Simulation summary

formula	symmetry	functional	result
V3Ir2Pt	Imma	r2SCAN meta-GGA	dNN(V–Ir) 2.64 Å; dNN(V–Pt) 2.69 Å
Cs3NpBr6	P21/c	HSE06 hybrid DFT	calculated minimum direct band gap 3.83 eV
BaAgAu2Zn2	P-3m1	r2SCAN meta-GGA	dNN(Au–Zn) 2.62 Å; dNN(Ag–Zn) 2.87 Å; dNN(Ba–Au) 3.45 Å
Ca2InSi	Amm2	r2SCAN meta-GGA	In-site Vzz -5.81 ×10²¹ V/m²; ηQ(In) 0.33; absolute value of the nuclear quadrupole coupling constant of indium 108 MHz; highest ν_NQR(In) 17.9 MHz; Si-site Vzz -1.29 ×10²¹ V/m²; ηQ(Si) 0.97
Zr5Co2Ge	I4/mcm	r2SCAN meta-GGA	mean atomic volume 18.7 Å³ per atom
Sr4N2IF	R-3m	r2SCAN meta-GGA	m* of holes parallel to the (001) plane 9.9 m₀
Mg2Ti4CN	P-3m1	r2SCAN meta-GGA	heat of formation -0.78 eV per atom
orthorhombic perovskite NaFeF3	-	r²SCAN+U	E above hull 0.0 meV atom⁻¹; volumetric mass density 3.72 g/cc
Ca3Pt2Sb3	Cmcm	r2SCAN meta-GGA	mean atomic volume 24.3 Å³ per atom
NiRhCu	P21/m	r2SCAN meta-GGA	nickel 3d density of states at the Fermi energy per eV per nickel atom 1.11; rhodium 4d density of states at the Fermi energy per eV per rhodium atom 1.01; copper 3d density of states at the Fermi energy per eV per copper atom 0.20
Ta2W5Mo	Pbam	r2SCAN meta-GGA	reflectance at 450 nm 53 %; reflectance at 550 nm 53 %; reflectance at 633 nm 58 %; reflectance at 650 nm 59 %
Na3PaU2N6	C2/m	r2SCAN meta-GGA	heat of formation -1.33 eV per atom
SrCuZn3	Cmcm	r2SCAN meta-GGA	unscreened plasma energy of the conduction electrons 5.20 eV; smallest eigenvalue of the unscreened plasma frequency tensor 4.56 eV; energy of the lowest-lying plasmon 11.03 eV; negative of the ratio of the real to the imaginary part of the permittivity at 633 nm 1.1; solar absorptance αs (opaque) 25 %; VLT (10 nm film) 28 %
NbPt4	Imma	r2SCAN meta-GGA	calculated band-gap energy 0.00 eV
Sr3MgAg3	C2/m	r2SCAN meta-GGA	mean atomic volume 30.4 Å³ per atom
Zr3Zn3Ga	Imm2	r2SCAN meta-GGA	Ga 4p electron count per atom (filled states) 2.9; centre of gravity of the occupied Ga 4p states with respect to the Fermi energy -2.74 eV
HgGa2Te2S2	C2	r²SCAN+rVV10	barycentre of the filled part of the Te 5s band referenced to the valence band edge Ev -10.76 eV; Te 5p electron count per atom (filled states) 4.3; barycentre of the filled part of the Te 5p band referenced to the valence band edge Ev -2.23 eV; S 3p electron count per atom (filled states) 4.7; barycentre of the filled part of the S 3p band referenced to the valence band edge Ev -2.92 eV
CaPb2Cl6	P42/mnm	r²SCAN+rVV10	electron DOS effective mass 4.5 m₀; conduction-band effective DOS at 300 K 2.4e+20 cm^-3; energy separation between the two lowest conduction bands 0.00 eV; hole effective mass mp* 1.6 m₀; DOS effective mass m*_DOS (holes) 1.9 m₀; VB effective density of states at 300 K 6.8e+19 cm^-3
Y3RhPt2AlSn2	Amm2	r2SCAN meta-GGA	reflectance at 450 nm 49 %; reflectance at 550 nm 49 %; reflectance at 633 nm 47 %; reflectance at 650 nm 46 %
RbPdRhF6	Imma	r2SCAN meta-GGA	largest on-site spin moment (sphere-integrated) 1.36 Bohr magnetons; average spin splitting in the highest 1 eV of occupied states 0.029 eV; mean spin-splitting energy over the first 1 eV of the unoccupied bands 0.043 eV; relative energy of the lowest-lying non-altermagnetic spin structure (lowest altermagnet taken as zero) 3.1 meV per magnetic atom
MgZrRhAl	F-43m	r²SCAN shifted to the HSE06 gap	absorption coefficient at 589 nm from direct transitions 36 per μm; ideal solar cell efficiency for a 0.5 μm thick absorber with direct absorption only 14.0 %
Sc(BF4)3	P63/m	r2SCAN meta-GGA	elastic stiffness constant C11 35.8 GPa; elastic stiffness constant C12 13.6 GPa; elastic stiffness constant C13 38.8 GPa; elastic stiffness constant C33 123 GPa; elastic stiffness constant C44 34.5 GPa
FeCr(PO4)2	R3	r²SCAN+U shifted to the HSE06 gap	direct absorption onset at α = 1 μm⁻¹ 3.64 eV; calculated absorption onset energy minus bandgap 0.07 eV; direct absorption onset at α = 10 μm⁻¹ 4.53 eV; absorption coefficient at 589 nm from direct transitions 0.00 per μm; ideal solar cell efficiency for a 0.5 μm thick absorber with direct absorption only 0.6 %
V2OF8	P2/c	r²SCAN+rVV10	E above hull 18 meV atom⁻¹; cohesive energy 4.71 eV per atom; volumetric mass density 3.18 g/cc